First-principles data

LaNiO2 (P4/mmm) | PBEsol+DMFT | largest local d moment surviving at long times in the paramagnet: 0.742 μ_B | largest instantaneous d-shell moment m_inst: 1.082 μ_B